Q: What does hybrid DFT (HSE06) give for the H_i–Pt_Si complex in diamond cubic Si (charge 0, spin 1/2, about Cs symmetry, nucleus: Pt with 1 H at 1.62 Å and 4 Si at 2.37 to 2.38 Å, part of the defect and with the most spin) (remark: transition-metal guests' couplings missed their lab check; much of the isotropic part may be the PAW potential's error; the orbital term is left out, and may be large)?
A: The isotropic ¹⁹⁵Pt hyperfine coupling a is -266 MHz.

Task: estimate the PBEsol on HSE06 geometries result for Pt_i in beta-Si3N4 (space group P63/m) (charge -1, spin 1/2, about C3h symmetry, nucleus: Pt with 9 N at 2.55 to 2.93 Å and 3 Si at 2.58 Å, part of the defect and with the most spin) (remark: transition-metal guests' couplings missed their lab check; this charge is never the stable one; much of the isotropic part may be the PAW potential's error; the orbital term is left out, and may be large).
Answer: isotropic ¹⁹⁵Pt hyperfine coupling a 24732 MHz